Simulation summary

PBEsol ΔSCF on r2SCAN geometries gives a rhenium-for-gallium substitution (Re_Ga) in indium gallium zinc oxide (P2/m) (Ga and Zn ordered in rows, charge +4, atom: In with 6 O at 2.12 to 2.53 Å, 3.8 Å from the defect) (remark: such values missed their lab check, which had only other elements) an In 3d core-level shift relative to the same site in the perfect crystal of 1.23 eV and an In 3d core-level shift with respect to the site-averaged pristine bulk value of 1.21 eV.